Simulation summary

Crystal  System  Theory  Remark  Result
clean Mo(110) surface  one impact of a neutral 50 eV Ar atom, normal incidence, aimed 0.1 Å from the topmost Mo atom, impact parameters 0.10 Å to top-layer Mo and 1.47 Å to Mo lying 2.1 Å below the top, slab temperature 0 K, depth measured from the topmost host atom (negative above it)  r²SCAN molecular dynamics  one trajectory, not a mean  nearest-neighbor distance of the projectile at t = 28.3 fs 2.05 Å; nearest-neighbor distance of the projectile at t = 38.2 fs 3.30 Å; nearest-neighbor distance of the projectile at t = 46.9 fs 3.70 Å; nearest-neighbor distance of the projectile at t = 55.6 fs 4.16 Å; nearest-neighbor distance of the projectile at t = 64.3 fs 4.67 Å
chlorine-terminated Si0.5Ge0.5 (100) in the 2×1 reconstruction with singly capped dimer atoms  one impact of a neutral 25 eV Kr atom, impinging normally, impact parameters 0.53 Å (Cl, 2.0 Å above the top) and 1.22 Å (Ge, at the top), slab 0 K, depth below the host's uppermost atom, negative if above  r²SCAN molecular dynamics  one trajectory, not a mean  nearest-neighbor distance of the projectile at t = 1.3 fs 3.79 Å; nearest-neighbor distance of the projectile at t = 9.8 fs 3.15 Å; nearest-neighbor distance of the projectile at t = 18.5 fs 2.52 Å; nearest-neighbor distance of the projectile at t = 27.5 fs 1.98 Å; nearest-neighbor distance of the projectile at t = 33.7 fs 1.83 Å; nearest-neighbor distance of the projectile at t = 41.1 fs 1.96 Å
adsorbate-free buckled-dimer Si(100)-p(2×2) surface  one impact of a neutral 25 eV Ar atom, tilted 30° from normal incidence, impact parameter 0.69 Å relative to the outermost Si and 1.27 Å relative to Si 1.4 Å under the top, 0 K, depth referenced to the highest host atom (negative above)  r²SCAN molecular dynamics  one trajectory, not a mean  nearest-neighbor distance of the projectile at t = 1.2 fs 3.75 Å; nearest-neighbor distance of the projectile at t = 7.1 fs 3.11 Å; nearest-neighbor distance of the projectile at t = 13.1 fs 2.49 Å; nearest-neighbor distance of the projectile at t = 19.2 fs 1.93 Å; nearest-neighbor distance of the projectile at t = 26.3 fs 1.59 Å; nearest-neighbor distance of the projectile at t = 37.7 fs 2.22 Å
reconstructed bare β-Si3N4(0001)  one impact of a neutral 25 eV H atom, normal incidence, aimed 0.1 Å from the highest Si atom, along a line passing 0.10 Å from Si 0.6 Å below the top and 1.66 Å from N at the top, slab at 0 K, depths measured down from the host's highest atom, negative above it  r²SCAN molecular dynamics  the pseudopotentials make the closest collision's repulsion too low; one trajectory, not a mean  nearest-neighbor distance of the projectile at t = 5.7 fs 1.52 Å; nearest-neighbor distance of the projectile at t = 6.6 fs 2.15 Å; nearest-neighbor distance of the projectile at t = 7.6 fs 2.57 Å; nearest-neighbor distance of the projectile at t = 8.6 fs 3.06 Å